Simulation summary

At the r2SCAN meta-GGA level, Ag1 Ba4 Ir3 (Pm, No. 6) shows an elastic stiffness C11 of 52.2 GPa, an elastic stiffness C12 of 37.4 GPa, an elastic stiffness C13 of 28.1 GPa, an elastic stiffness C22 of 108 GPa, an elastic stiffness C23 of 33.0 GPa and an elastic stiffness C33 of 65.6 GPa.